{"formula": "CaGaGe", "sg": "#194", "case": "(10-14) face, top layer Ga, then Ge, Ge, Ga and 4 Ca", "xc": "r2SCAN", "mean of the two principal surface stresses (tension positive) [N/m]": 1.1}
{"formula": "chalcopyrite AgGaSe2", "case": "antisite Ga on the Ag sublattice, in the growth regime where the defect forms most readily", "xc": "r2SCAN with HSE06 band edges", "remark": "further charges may be stable", "charge-state +2 formation energy (EF at the VB maximum) [eV]": -0.56, "charge-state +1 formation energy (EF at the VB maximum) [eV]": 0.41, "charge-state 0 formation energy (EF at the VB maximum) [eV]": 1.50}
{"formula": "K2Ca6Si4O15", "sg": "#13", "case": "missing Ca atom, 2e site at (0, 0.7, 0.25), most favorable growth conditions for the defect", "xc": "r2SCAN with HSE06 band edges", "remark": "further charges may be stable", "defect formation energy with EF halfway between the VBM and CBM [eV]": -0.33}
{"formula": "Zn2OS", "sg": "I-42d", "case": "S vacancy", "xc": "DD-RSH-CAM", "remark": "further charges may be stable", "(2+/0) level relative to the valence band maximum [eV]": 2.39, "(2+/0) level's depth below the conduction band minimum [eV]": 0.94}
{"formula": "pyrochlore Y2Ru2O7", "case": "(110) face, top layer half a layer of YRu, then 2 O", "xc": "r2SCAN", "mean of the two principal surface stresses (tension positive) [N/m]": 0.3}
{"formula": "LiSrSeBr", "sg": "#166", "xc": "r2SCAN+rVV10", "exfoliation energy normalised by in-plane area [meV/Å²]": 11.0, "E_exf per atom [meV atom⁻¹]": 23, "monolayer ionization energy [eV]": 6.88, "monolayer electron affinity [eV]": 2.98}
{"formula": "stannite CuZn2InS4", "case": "(001) face, top layer half a layer of Zn, then 2 S", "xc": "r2SCAN", "surface formation energy [J/m^2]": 0.7}
{"formula": "Mg2Si0.743Sn0.257", "sg": "Fm-3m", "case": "random alloy", "xc": "HSE06", "computed SOC-corrected band gap [eV]": 0.45, "computed band gap bowing parameter [eV]": -0.24}
{"formula": "orthorhombic Y2TiO5", "case": "missing O atom, Wyck. 4c, x/a = 0.27, y/b = 0.25, z/c = 0.38", "xc": "r2SCAN with HSE06 band edges", "remark": "further charges may be stable", "(2+/+) level relative to the valence band maximum [eV]": 3.60, "(2+/+) level's depth below the conduction band minimum [eV]": 1.59, "(+/0) level relative to the valence band maximum [eV]": 3.85, "donor ionization energy (+/0) [eV]": 1.34}
{"formula": "Gd2US5", "sg": "#62", "case": "(110) face, top layer S, then 2 S", "xc": "r2SCAN", "computed band gap energy at the crystal face [eV]": 0.25}
{"formula": "RbAg3S2", "sg": "C2/m", "case": "V on Ag's site, site 4i at 0.4 0 0.35", "xc": "r2SCAN with HSE06 band edges", "remark": "further charges may be stable", "unpaired-electron count n_unp at a net charge of +3": 1, "unpaired-electron count n_unp at a net charge of +2": 2}
{"formula": "sphalerite-type CdSe", "case": "Ni at the Cd position", "observed": "CdSe (P63mc): defect level above the valence band = 0.3 eV (for Ni, single donor (0/+))", "xc": "r2SCAN+rVV10 with HSE06 band edges", "(+/0) level relative to the valence band maximum [eV]": 0.15, "donor ionization energy (+/0) [eV]": 1.37}
{"formula": "Ba7Zr(BO3)6", "sg": "R-3", "case": "Zr on Ba's site, site 3a at 0 0 0, in the growth that favours it most", "xc": "r2SCAN with HSE06 band edges", "remark": "further charges may be stable", "charge-state +2 formation energy (EF at the VB maximum) [eV]": -6.94}
{"formula": "NiAuBi2", "sg": "P-3m1", "case": "(0001) surface, ending in half a plane of Au over Bi", "xc": "r2SCAN", "surface formation energy [J/m^2]": 0.7}
{"formula": "Ca5Ge3O11", "sg": "#2", "case": "missing O atom, Wyckoff site 2i, x = 0.29, y = 0.99, z = 0.1", "xc": "r2SCAN with HSE06 band edges", "remark": "further charges may be stable", "ZPL (e⁻ capture at q = +1) [eV]": 2.65, "reorganization energy for electron capture by the q = +1 defect [eV]": 1.29, "mean energy of the phonons coupled to electron capture by a center of charge +1 [meV]": 55, "lower bound on the HR factor for electron capture at charge +1": 23.6, "classical nonradiative multiphonon (NMP) barrier for electron capture in charge state +1 [eV]": 0.36, "PL band maximum ħω_max for radiative capture of a CBM electron in charge state +1 [eV]": 1.36}
{"formula": "C6H6CdN10O2S", "sg": "#2", "case": "(101) face, top layer 2 O (out of C2H2O2N), then S (out of NS), N (out of NS), N, HN2, C2H2N (out of C2H2O2N) and CHN", "xc": "r2SCAN+rVV10", "surface formation energy [J/m^2]": 0.2}